First-principles data

[PBEsol+D3] K2CdBr3Cl (Cm, #8) (remark: doubtful: it includes the strain energy of another functional's geometry): formation energy from the elements = -1.61 eV/atom
[PET-OMat-S (machine-learned potential)] Fe2CoNiPd4P4 (I-42m): formation energy from the elements = -0.58 eV/atom
[PET-OMat-S (machine-learned potential)] YHfB4 (P6/mmm, #191): formation energy from the elements = -0.81 eV/atom
[r2SCAN] HfTiCu (P4/nmm): formation energy from the elements = -0.13 eV/atom